First-principles data

hybrid DFT (HSE06) gives AgZnGaS3 in Cm ((001)-plane biaxial strain: +1%) a mean electron effective mass of 0.20 electron masses.
optB88-vdW gives C10H9N3 in P-1 (at 1.5 GPa) (remark: doubtful) a mean electron effective mass of 6.26 electron masses.
mBEEF predicts that C16H12Te2 in P2_1/c (remark: doubtful) has a mean electron effective mass of 8.53 electron masses.
DFT (r2SCAN) predicts that Pb4CdS2Te3 in Cm (at 1 GPa) has a mean electron effective mass of 0.24 electron masses.
PBEsol+D3(BJ) gives Mg2C in Fm-3m (-2.25% biaxial strain in the (001) plane, other dimensions held) a mean electron effective mass of 0.25 electron masses.
hybrid DFT (HSE06) gives Zr4N2O5 in I4cm a mean electron effective mass of 0.78 electron masses.
GFN1-xTB (tight binding) gives SnGeSi4N8 in Pm a mean electron effective mass of 1.52 electron masses.
DFT (r2SCAN) predicts that Sc2InGaO6 in R3 (-0.75% uniaxial strain along [11-20]) has a mean electron effective mass of 0.43 electron masses.
hybrid DFT (HSE06) predicts that SiGe in P3m1 has a mean electron effective mass of 0.27 electron masses.
DFT (LDA) predicts that TiZrO4 in C2/m (remark: doubtful) has a mean electron effective mass of 3.46 electron masses.
DFT (PBEsol) gives BaMg2Si2O7 in C2/c a mean electron effective mass of 0.42 electron masses.
HSE06+D3(BJ) gives C2H2N6O4 in P2_1/c (remark: doubtful) a mean electron effective mass of 8.66 electron masses.
DFT (LDA) predicts that orthorhombic barium indium oxide has a mean electron effective mass of 0.24 electron masses.
PBEsol+D3(BJ) gives Mg2SiO4 in P-3m1 (-2.4% biaxial strain in the (0001) plane, other dimensions held) a mean electron effective mass of 0.41 electron masses.
SCAN predicts that 9R perovskite barium metasilicate ((0001)-plane biaxial strain: +1.5%) has a mean electron effective mass of 0.41 electron masses.
DFT (PBEsol) predicts that LiLuCl4 in I4_1/a ((100)-plane biaxial strain: +2.4%) has a mean electron effective mass of 3.35 electron masses.